Simulation summary

AlBi2YO6 [R3]; r²SCAN; heat of formation -2.35 eV/atom
Be5Sb2SiTe4 [P-4m2]; HSE06; calculated VBM–CBM gap 1.71 eV
GaAl3P2S3 [P21], (10-1) surface; r²SCAN; surface energy 0.63 J/m2
VZnMg6O8 [P4/mmm]; r2SCAN+U; bulk modulus 172 GPa
MnB [I41/amd], (110) surface; r²SCAN; surface energy 2.54 J/m2
Co2Ni [Cmcm]; PBEsol; minimum eigenvalue of the electron-phonon resistivity tensor ρ_e-ph at 300 K 2.18 μΩ cm; mean current spin polarization ⟨P⟩ (e-ph scattering only) 93 %; abs(mean current spin polarization), e–ph scattering only 93 %; maximum spin polarization of the phonon-limited current over all directions 94 %
VPtB5P6O26 [Pnc2]; HSE06; calculated VBM–CBM gap 1.89 eV
YPdGeSi [Cmcm]; r2SCAN+rVV10; density ρ 6.64 g/cm³; E_compound − E_competing phases 76 meV/atom; cohesive energy (E_coh) 5.23 eV/atom; electronic density of states at the Fermi level N(E_F) 0.32 per eV per atom
Ga4ZnTaHfGe [P2]; r²SCAN; modulus of rigidity 89 GPa; Young's modulus 216 GPa
TlCs2As3P4 [Cmc21]; r2SCAN+rVV10; heat of formation -0.34 eV/atom
NbBaO2N [Pmc21]; r²SCAN; mean atomic volume 14.4 Å^3/atom
ZnCuS2 [R3m], compare: mixture; LDA; V_0 (LDA) 17.36 Å^3/atom; E_f (LDA) -0.514 eV/atom